Computed values

Formula; Space group; System; Functional; Remark; Result
Y2Ir3Si5; #72; r2SCAN structure, axes c < a < b; r2SCAN+SOC + Boltzmann transport with a constant mean free path; the same calculation in r2SCAN missed its lab check; "normal Hall coefficient at 295 K (low field along a, negative for n-type conduction) 7.18 ×10⁻¹⁰ m³/C; ordinary Hall effect (OHE) coefficient in a weak b-axis magnetic field at 295 K (negative for electrons) -3.02 ×10⁻¹⁰ m³/C; weak-field ordinary Hall constant at 295 K for a c-axis field (positive if hole-like) 1.64 ×10⁻¹⁰ m³/C; low-field ordinary Hall constant at 295 K, averaged over field directions (positive if hole-like) 1.93 ×10⁻¹⁰ m³/C"
diamond (C); -; migration of the potassium interstitial, path: the lowest for long-range travel, charge +1; DFT-r2SCAN; this method missed its lab check; "migration energy Em at ΔV/V0 = -1.5% (hydrostatic) 2.467 eV; migration energy Em at ΔV/V0 = +1.5% (hydrostatic) 2.309 eV; activation energy for migration in the most favorable orientation, (001) biaxial strain of -2% 2.298 eV; activation energy for migration in the most favorable orientation, (001) biaxial strain of +2% 2.084 eV; Em under [110] uniaxial stress at -1% strain (most favourable orientation) 2.431 eV; Em under [110] uniaxial stress at +1% strain (most favourable orientation) 2.279 eV"
Al on Zn's site with added H near the interface of amorphous Al2O3 on amorphous InGaZn4O7; -; 6.7 Å into the amorphous InGaZn4O7 from interface 1; DFT-HSE06; "one site in one model; shallow levels aren't counted"; stable charge state q for any EF in the a-InGaZn4O7 gap 2 e
bcc-Mo(110)/O/bcc-Mo(110) with an interfacial O areal density of 14.2 nm⁻²; -; listed from the bottom up, close-packed rows parallel; DFT-r2SCAN; an idealized interface; net Bader charge of the O normalized to interface area -16.7 e/nm²
an extra O atom in amorphous WN; -; mean over cells, without zero-point energy; PBEsol on rescaled r2SCAN geometries; "not checked against measurements; one hop may have a higher saddle; an unconverged hop may be higher; leaves out a cell with no converged saddle; for H in metallic glasses such barriers are mostly above the measured ones; a learned potential made the glass"; per-atom activation energy of the permeation coefficient with spin-triplet O2 gas as the reference -0.21 eV
O in place of N in the a-Al2O3 stack between TiN(001) electrodes; -; in the electrode's outer plane at interface 1, at a site bonded to 1 Al + 5 Ti, 8.6×10¹³ per cm²; DFT-r2SCAN; "one site in one model; includes a wider rearrangement of the stack; only its sign was checked against measurements"; electron Schottky barrier shift (positive if the effective work function rises) -0.05 eV
the reaction SiHCl3* → SiCl3* + H* on Ni(111); -; -; rev-vdW-DF2; not checked against measurements; ΔE of reaction with adsorbates at infinite separation -1.49 eV
hydroxylated α-Al2O3(0001) slab carrying 15.3 bridging OH groups per square nanometer of surface; -; "Hf atom (in Cl2Hf; bonded to 2 Cl, and to 4 O of the surface) of the adsorbed product of the step O-H* + O-HfCl3* → (O)2HfCl2* + HCl (earlier: HfCl4 binds at O-H and loses Cl as HCl), coverage 0.73 per nm²"; r2SCAN on r2SCAN+rVV10 geometries; the product may have lower forms; "atoms-in-molecules (AIM) charge on Hf in the ground state 2.52 e; q_Bader(Hf) with the core hole (hole charge included) 2.61 e; gain in QTAIM electron population of the adsorbate due to the core hole (exaggerates the charge transfer) 0.56"
HfCl4 on the bare copper (111) surface; -; coverage 1.14 per nm², intact; r2SCAN+rVV10; -; "shortest bond from adsorbate Hf to surface Cu 2.50 angstrom; shortest bond from adsorbate Cl to surface Cu 2.43 angstrom; largest Δr(Hf–Cl) upon adsorption 0.177 angstrom"
Al(CH3CH(CH2)CH3)F2 adspecies on the Al-terminated (110) surface of Al3Ti; -; -; detailed balance with unit sticking on optB88-vdW//rev-vdW-DF2; the same calculation in rev-vdW-DF2 missed its lab check on binding energies; "log₁₀ of the desorption rate coefficient in s⁻¹ at 200 °C -3.2; log₁₀ of the desorption rate coefficient in s⁻¹ at 300 °C 0.5; log₁₀ of the desorption rate coefficient in s⁻¹ at 400 °C 3.1"
C in place of one N atom 0.8 Å below the N-terminated ε-TaN(10-11) surface; -; -; rev-vdW-DF2; this method missed its lab check on pure metals; substitution energy (C taken from gaseous CH4 minus 2 H2, N returned to gaseous NH3 minus 3/2 H2) 2.19 eV
reaction Ta(N(CH3)2)5(g) + 2 SiH3N(CH3)2(g) → TaSi2(s) + 2 CH3NCH2(g) + 5 HCN(g) + 13/2 H2(g) + 5 CH4(g); -; -; rev-vdW-DF2; this method missed its lab check, putting depositions too far uphill; "ZPE-uncorrected reaction energy (electronic energies only) 8.72 eV; ΔG at 200 °C with each gas at 1 bar -3.36 eV; ΔG at 300 °C with each gas at 1 bar -5.50 eV; ΔG at 400 °C with each gas at 1 bar -7.65 eV"